{"formula": "NbPt6Ni2", "sg": "C2/m", "xc": "PBEsol", "remark": "without LO-TO splitting", "top zone-centre optical mode [cm-1]": 232}
{"formula": "Ni₂PtSi₃", "sg": "R3m", "xc": "SevenNet-l3i5 (machine-learned potential)", "remark": "without LO-TO splitting", "top zone-centre optical mode [cm-1]": 380}
{"formula": "Ag₂La₆Zn", "sg": "P-3m1", "xc": "PET-MAD-S 1.6 (machine-learned potential)", "remark": "without LO-TO splitting", "top zone-centre optical mode [cm-1]": 123}
{"formula": "BaTeI", "sg": "Immm", "xc": "SevenNet-0 (machine-learned potential)", "remark": "without LO-TO splitting", "top zone-centre optical mode [cm-1]": 156}